crystal & space group & case & functional & remark & result \\
\hline
Sr$_5$Pb$_3$F & Fmmm, No. 69 & neutral Pb monovacancy (9-fold site), simulation box of 36 atoms & hybrid DFT (HSE06) & - & density of electronic states g(E) within roughly 0.4 eV on either side of the Fermi level 0.443 states/eV per atom \\
Ag$_2$GeS$_3$ & Cmc2$_1$, No. 36 & In dopant on a Ge site, 1 out of 6 & DFT (PBEsol) & - & ΔE$_{sub}$ 0.04 eV \\
K$_8$Na$_3$Tl$_{13}$ & R$\bar{3}$m, No. 166 & neutral K monovacancy (12-fold site), pure-element reservoirs, 24-atom supercell & hybrid DFT (HSE06) & doubtful: it includes the strain energy of another functional's geometry & E$_{form}$ 0.75 eV \\
Cd4S3Se & Pm & neutral S vacancy (site 3 of 3), 32-atom cell, from the pure elements & DFT (r2SCAN) & - & E$_{form}$ 3.13 eV \\
Pd$_2$AgCu$_5$ & I4/mmm, No. 139 & neutral Ag on the Cu site (next to 2 Ag, 6 Cu and 4 Pd), simulation box of 32 atoms & DFT (r2SCAN) & - & density of electronic states g(E) within roughly 0.4 eV on either side of the Fermi level 0.310 states/eV per atom \\
LuMnRuSi$_2$ & I$\bar{4}$m2, No. 119 & - & PET-OMat-S (machine-learned potential) & - & cell volume per atom 15.9 A^3/atom \\
Mg$_3$PdAl$_3$Ge$_2$ & P$\bar{6}$2m, No. 189 & - & TPSS & - & density of electronic states g(E) within roughly 0.4 eV on either side of the Fermi level 0.237 states/eV per atom \\
Ru(11$\bar{2}$0) & R$\bar{3}$m, No. 166 & d$_{slab}$ = 6.7 Å & SG4 & - & density of electronic states g(E) within roughly 0.2 eV on either side of the Fermi level 1.294 states/eV per atom \\
Zr$_4$IrPt(101) & P4/mcc, No. 124 & d$_{slab}$ = 4.2 Å & DFT (r2SCAN) & - & density of electronic states g(E) within roughly 0.2 eV on either side of the Fermi level 1.168 states/eV per atom \\
Li$_3$NbO$_4$(100) & I4/mmm, No. 139 & d$_{slab}$ = 10.2 Å & optB88-vdW & - & electron affinity χ 4.98 eV \\
In$_5$N$_2$PAs$_2$ & Imm2, No. 44 & neutral N monovacancy, simulation box of 30 atoms & DFT (PBEsol) & - & density of electronic states g(E) within roughly 0.4 eV on either side of the Fermi level 0.169 states/eV per atom \\
BaCuCrTe$_3$ & P2$_1$/m, No. 11 & neutral Te interstitial, simulation box of 24 atoms & BEEF-vdW & - & total spin magnetic moment of the cell 12 μ_B; highest spin magnetic moment among all atomic sites 3.180 μ_B \\
ScHfIrRh & F$\bar{4}$3m, No. 216 & - & HSE12s & - & density of electronic states g(E) within roughly 0.4 eV on either side of the Fermi level 0.513 states/eV per atom \\
AgCuO2 & P21/c & (001) surface, 4.8 Å film & PBEsol+D3 & doubtful: it includes the strain energy of another functional's geometry & surface energy per unit area 1.33 J/m² \\
Mg$_5$STe$_4$(100) & I$\bar{4}$m2, No. 119 & d$_{slab}$ = 6.7 Å & optB86b-vdW & doubtful: the cells may differ in a second way, such as a distortion that only some of them made, so their differences needn't come from the stated change & VBM depth below vacuum 5.60 eV \\
hexagonal barium nickelate (BaNiO3) & P63mc & Ni-site Al (Al_Ni), 1 in 6 & DFT (r2SCAN) & - & total spin magnetic moment of the cell 1 μ_B; highest spin magnetic moment among all atomic sites 0.070 μ_B \\